formula, symmetry, theory, 11 component of the elastic stiffness tensor in Voigt notation [GPa], 12 component of the elastic stiffness tensor in Voigt notation [GPa], 13 component of the elastic stiffness tensor in Voigt notation [GPa], 22 component of the elastic stiffness tensor in Voigt notation [GPa], 23 component of the elastic stiffness tensor in Voigt notation [GPa], 33 component of the elastic stiffness tensor in Voigt notation [GPa]
manganese(II) sulfate, "Pmn2_1, #31", r2SCAN+U, 154, 55.4, 60.1, 109, 35.0, 114